At the r²SCAN level, near-interface Hf_Al in an a-HfO2/a-Al2O3 stack (at a depth of 1.1 Å in amorphous Al2O3 from interface 1, 5-fold coordinated by O) (remark: one site in one model; the glass itself may hold the carrier; not converged with the cell's size; the same calculation in HSE06 missed its lab check) shows a defect level (+1/-1) above EV of a-HfO2 of 4.09 eV.

According to TASK on r2SCAN+rVV10 geometries, a shorted capacitor of polar (Pca21) Hf0.5Zr0.5O2 (001) on Ti-ended TiN(111) and under Pd(111) (8 cation planes thick, ordered alloy, rock-salt TiN and fcc Pd strained to fit the film, abrupt single-domain model, polarization counted from cubic fluorite) (remark: not checked against measurements; the top electrode is strained by up to 5.4%) has a Δ[(φn,top + φn,bottom)/2] between polarization states (up − down) of 1.16 eV.

According to r²SCAN, vanadium trialuminide in No. 139 (D0₂₂-type, [110] shear on (001), only the resolved shear stress nonzero) has a G (small strain) of 116 GPa.

According to rev-vdW-DF2, Sn in place of one Ni atom 5.2 Å below the ferromagnetic Ni(100) surface (remark: this method missed its lab check on pure metals) has a substitution energy of Sn for Ni, Sn from solid α-Sn, Ni returned to ferromagnetic solid Ni of -0.13 eV.

According to RPBE on rescaled rev-vdW-DF2 geometries, N migration toward the interior of CoSi at its Co/Si-terminated (100) facet (adsorbed nitrogen at 5.1 atoms per nm² (4 per cell), only the most loosely bound atom below the surface, moving from its most favorable site at most 2.15 Å deep to the most favorable one between 2.15 and 4.3 Å deep) (remark: not checked against measurements; magnetic, but relaxed without spin; the saddle leads to a state with another adatom moved) has an energy barrier for the entire pathway, neglecting zero-point vibrational energy of 2.52 eV.

According to r²SCAN, an O atom (bonded to 1 Ga and 3 Zn; 2.78 Å from the defect) at interstitial H (charge -1; as H on metal; nearest metals Zn at 1.7 Å, Zn at 1.8 Å, Zn at 1.9 Å, Zn at 2.4 Å and Ga at 3.1 Å) in amorphous indium gallium zinc oxide with an atomic ratio of In:Ga:Zn = 1:3:6 (remark: such values missed their lab check; a learned potential made the glass; usually not the lowest form at this charge; includes a lasting rearrangement of the glass) has a C_Q (e²qQ/h) of ¹⁷O of -3.12 MHz and a quadrupolar asymmetry parameter ηQ of 0.04.

At the r2SCAN+rVV10 level, a PtSSe (S-Pt-Se from the bottom) on PtS2 bilayer in AbC BcA stacking (site letters run upward, cations lowercase and anions uppercase, layers constrained to equal in-plane lattice constants) (remark: not checked against measurements) shows an E_VBM − E_vac (top-side vacuum, k at 0.25 of Γ→K) of -5.446 eV, a projected weight of the highest-energy valence band state on layer 1 from the bottom of 42 %, a projected weight of the highest-energy valence band state on layer 2 from the bottom of 58 %, a CB edge position (0.73 of the way from the zone centre to K) vs. top vacuum level of -4.256 eV, a layer 1 contribution to the CBM (layers counted from the bottom) of 23 % and a layer 2 contribution to the CBM (layers counted from the bottom) of 77 %.

At the HSE06 ΔSCF on r2SCAN+rVV10 geometries level, an In atom (in C2H6In; bonded to 2 C, and to 2 O of the surface) of the adsorbed product of the step O-H* + InMe3 → O-InMe2* + CH4 on OH/H-terminated AlN(10-10) (one OH on each top-layer Al, one H on each top-layer N) (adsorbate coverage of 1.08 per nm²) (remark: not checked against measurements; the surface is metastable, as it has a lower form; the product may have lower forms) shows a XPS chemical shift of In 3d5/2 referenced to In bound to 3 C in gaseous In(CH3)3 of -1.22 eV.

At the rev-vdW-DF2//r2SCAN+rVV10 level, the removal of one surface atom as H2O(g) on initially bare tetragonal SrTiO3(001), SrO-ended, after adsorbing 5.0 HF per nm² (1.21 nm² cell) (remark: not checked against measurements; a rebuilt layer, which a real surface needn't reach; an upper bound) shows a lowest removal energy found among the sites, with any ligands supplied by the surface of 1.23 eV.

At the HISS level, interstitial hydrogen in amorphous InGaZnO4 quenched at 3 K/ps (EF at CBM, ½H2 as reference state, 168-atom structure no. 6) (remark: a learned potential made the glass; the activation energy is too high, to judge by measurements) shows an E_form,min + E_mig (long-range), charge +1 of 0.46 eV.

At the LAK ΔSCF on r2SCAN geometries level, a Ga atom (with a share of the trapped electrons; neighbours O at 1.92 and 2.04 Å; nearest metal Zn at 2.68 Å; 2.22 Å from the defect) at an O vacancy holding one H (charge -1; as H on metal; the missing O was bonded to 1 In, 2 Ga and 1 Zn; nearest metals Zn at 2.1 Å, In at 2.2 Å, Ga at 2.2 Å, Ga at 2.8 Å and Zn at 3.1 Å) in amorphous indium gallium zinc oxide with an atomic ratio of In:Ga:Zn = 1:4:1 (remark: not checked against measurements; a learned potential made the glass; it may ionize in a larger cell; metals trap two of the electrons, and in HSE06 such forms are almost never as stable as charge +1; without the cell's charged background, about 0.2 eV higher per unit of positive charge) shows a core-electron binding energy shift ΔCEBE of Ga 2p from the Ga mean in the defect-free film of -0.97 eV.

At the r²SCAN level, ZrN in Fm-3m (under a constant hydrostatic tension of 2 GPa, in tension along [111], other stresses relaxed, stress and strain counted from the hydrostatic state) (remark: past the first instability in r2SCAN) shows a minimum eigenvalue of the acoustic tensor at 20% tensile strain of 8.1 GPa, a minimum eigenvalue of the acoustic tensor at 22.5% tensile strain of -16.6 GPa, a minimum eigenvalue of the acoustic tensor at 25% tensile strain of -40.3 GPa and a minimum eigenvalue of the acoustic tensor at 37.5% tensile strain of -126.7 GPa.

At the r2SCAN+rVV10 level, the reaction Ge2H5* → GeH2* + GeH3* (decomposition of an adsorbed fragment; the group's GeH3 moves to a surface Si atom that is bonded to its site, and its Ge atom bonds to a surface Si atom that is bonded to its site) at neighbouring atoms of two dimers in one row (Si-Ge2H5 and Si-H) on clean Si(001)-(2×1) apart from the reaction site (periodic surface cell, 2.36 nm²) (remark: this method missed its lab check on barriers; a state with two lone dangling bonds may have a lower, spin-polarized form; other bonds change too; the reference surface relaxed to a lower form) shows an activation energy of 0.76 eV.

At the PBEsol ΔSCF on r2SCAN+rVV10 geometries level, a surface Hf atom (bonded to 6 O, and to Cl of the adsorbate; 3.1 Å below the adsorbate-free surface's top heavy atom) beside the adsorbed product of the step O-H* + O-HfCl3* → (O)2HfCl2* + HCl (earlier: HfCl4 binds at O-H and loses Cl as HCl) on a-HfO2 functionalized with OH at 6.7 groups/nm² (adsorbate coverage of 0.84 per nm²) (remark: its lab check passed, but had no case like this; one small patch, and a learned potential made the glass; its calibration, in a metal, may not carry over; the product may have lower forms; less sure for a transition metal in a compound) shows a Hf 4f7/2 BE (vs. E_vac of the adsorbate-free surface, one-point calibration to experiment) of 20.57 eV.

According to r²SCAN, an extra Fe atom in organosilicate low-k glass (SiCOH) with one methyl group bonded to each Si (q = -1, ensemble mean over amorphous models, lowest-energy site in each) (remark: the glass is a bond-switching model) has a net Bader charge of Fe of 0.45 e and a total magnetisation of 3 μB.

According to r²SCAN, a-In-Si-O (In:Si = 5:1) containing an H_i defect (sample #5, 155 atoms) (remark: a learned potential made the glass; the activation energy is too high, to judge by measurements on In-Ga-Zn oxides) has a macroscopic migration barrier, highest saddle on the easiest long-range path minus deepest-site energy, q = +1 of 1.24 eV.